Simulation summary

formula, symmetry, case, theory, magnetic moment on the Cr atom [Bohr magnetons]
CMo2, No. 60, Cr replacing Mo, PBEsol on r2SCAN geometries, 0